LDA predicts that MoAl₁₂ (Im-3) has an electronic DOS in a window of about ±0.4 eV centered on the Fermi energy of 0.326 states/eV per atom.
r2SCAN+rVV10 predicts that Sb₂S₂Te (C2/m) has a volume of 27.0 Å³ per atom.
PBE gives a (001)-oriented r-TiAl₂ surface (6.0 Å film) a work function Φ of 4.25 eV.
PBE gives ordered Ga₀.₂Al₀.₈P₀.₈As₀.₂ (Cm) a longitudinal acoustic velocity (polycrystalline average) of 6.921 km/s, a vt (polycrystal) of 3.975 km/s and a ΘD (elastic) of 473.6 K.
PBEsol predicts that ordered Mg₀.₅Zn₀.₅F₂ (I4₁md) has a vt (polycrystal) of 3.226 km/s and a ΘD (elastic) of 479.8 K.
PBEsol predicts that the (10-10) surface of CrF3 (R-3c) (7.1 Å film) has an avg. NN distance rNN of 1.833 Å, a separation of the film's two opposite outermost atomic planes of 7.928 Å and a minimum distance between any two atoms of 1.735 Å.
Experiment gives bulk AlN (zinc blende, F-43m) a band gap of 5.34 eV (indirect). HSE06@PBE predicts that the (110) surface of AlN (F-43m) (4.7 Å film) has a calculated bandgap of 2.86 eV.
AM05 gives the (0001) surface of α-Ga2O3 (R-3c) (4.5 Å film) (remark: doubtful: it includes the strain energy of another functional's geometry) a γ_surf of 1.20 J m⁻².
PBE gives a (110) film of CuInAl (about 9 Å thick, with Tl for the outermost In) an avg. NN distance rNN of 2.613 Å, a thickness t measured between outermost atomic centres of 7.517 Å and a nearest-neighbour separation between a substitutional atom and the host film of 2.855 Å.
PBE+D3(BJ) predicts that a Hf dopant on a Bi site (HfBi) (3-fold site) in BiSbS₃ (Cm) (1 in 6) (remark: doubtful) has a calculated largest gap near EF of 0.803 eV.
When BN (cubic, F-43m) is measured, the electron affinity is -0.3 eV. HSE06@PBE gives the (11-20) surface of w-BN (P63mc) (8.9 Å film) a conduction band minimum below the vacuum level of 2.23 eV.
LDA gives a 2D sheet of CaNiPI (R3m) (1 layer) a calculated bandgap of 0.00 eV.
PBE gives a (11-20)-oriented ordered KCl₀.₅Br₀.₅ surface (R-3m) (4.5 Å film) a conduction band minimum below the vacuum level of 1.55 eV.
LDA predicts that a (100)-oriented B₃As₂Sb surface (Imm2) (5.2 Å film) has a γ_surf of 1.65 J m⁻².
r2SCAN+rVV10 gives the (010) surface of LiCo2GaO4 (C2/m) (5.7 Å film) a calculated bandgap of 0.00 eV.
LAK predicts that a 2D sheet of InSe (R3m) (1 layer) has an ionization potential (IP) of 6.35 eV.
mBJ gives a Ga dopant on a Cd site (GaCd) in MgCdZnO₃ (P-3m1) (12.5% Ga) a calculated largest gap near EF of 1.883 eV and a calculated energy of the lowest unoccupied state relative to the highest occupied state of 0.000 eV.
r2SCAN predicts that TaSi4C5 (P3m1) has a unit cell dimension a of 3.138 Å and a c-axis lattice parameter of 13.08 Å.
PBE gives a neutral Ni vacancy (next to 6 Al, 2 Co, 4 Ni and 2 Ti) in TiCoNi2Al2 (Amm2) (24-atom cell) an electronic DOS in a window of about ±0.4 eV centered on the Fermi energy of 0.642 states/eV per atom.
SCAN gives a neutral Mo-on-W antisite (next to 10 Si) in W3MoGeSi7 (Amm2) (24-atom cell, from the pure elements) (remark: doubtful: it includes the strain energy of another functional's geometry) an energy of formation of -0.56 eV.
PBEsol gives a (11-20)-oriented TaNbN surface (P3m1) (6.2 Å film) an avg. NN distance rNN of 2.075 Å, a separation of the film's two opposite outermost atomic planes of 4.611 Å and a minimum distance between any two atoms of 2.019 Å.
PBEsol predicts that a Ti dopant on an In site (TiIn) in CuInF₄ (C2/m) (1 in 5) has a unit cell dimension a of 6.899 Å, a lattice parameter b of 7.268 Å, a c-axis lattice parameter of 3.333 Å, a mean dopant-site bond length (CN = 6) of 1.940 Å and a change in average atomic volume of -1.393 %.
In experiments on Al2O3 (amorphous), the electron affinity is 3 eV. LDA gives a (100)-oriented theta-Al₂O₃ surface (11.6 Å film) a conduction band minimum below the vacuum level of 3.20 eV.
LDA predicts that a Pb dopant on a Bi site (PbBi) in Li₃BiS₃ (R3c) (25% Pb) has a total spin moment ms of the cell of 0.926 μB and a maximum site-projected spin moment of 0.174 μB.